crystal	space group	system	method	theoretical band gap [eV]	experiment
Sn3P4	P-43m	+1.6% biaxial strain in the (111) plane, other dimensions held	HSE06	1.5	-
tetragonal carbon diselenide	P4$_2$/mnm, tetragonal	external pressure of 2 GPa	HSE06+D3	2.5	-
monoclinic CH$_5$NSe$_2$	Pc, monoclinic	external pressure of 4 GPa	HSE06+D3	1.5	-
hexagonal Ta-Co compound TaCo$_3$	P6$_3$/mmc, hexagonal	-	SG4	0.0	-
orthorhombic In$_2$BSbAs$_2$	Imm2, orthorhombic	uniaxial [100] strain of +1%	HSE06	0.0	-
monoclinic potassium antimonide KSb	P2$_1$/c, monoclinic	-	revTPSS	0.8	band gap = 0.9 eV
orthorhombic ordered ScAs$_{0.5}$Sb$_{0.5}$	Imma, orthorhombic	-	AM05	0.0	-
AuAgSn4	I-4m2	-	BEEF-vdW	0.0	-
tetragonal germanium(IV) selenide	I$\bar{4}$2d, tetragonal	external pressure of 6 GPa	MN12-L	1.2	GeSe2 (amorphous) at ambient pressure: optical gap = 2.2 eV (optical absorption)
Mn2P2O7	P21/c	-	PBEsol+DMFT	5.5	-
Cu2CaGeTe4	Ama2	-	GAM	0.0	-
GaIn3N2Sb2	Pm	-1.2% uniaxial strain along [001]	HSE06	0.0	-
cubic Mn-Co compound MnCo	Pm$\bar{3}$m, cubic	-	PBEsol+SOC	0.0	-
rhombohedral Al$_4$N$_3$P	R3m, rhombohedral	in the Ga$_4$N$_3$P lattice	r2SCAN	0.0	-
trigonal CaBePH	P3m1, trigonal	-	HSE06	1.8	-
rhombohedral Ni-Pt-Cu compound NiPt$_2$Cu$_4$	R3m, rhombohedral	-	r2SCAN	0.0	-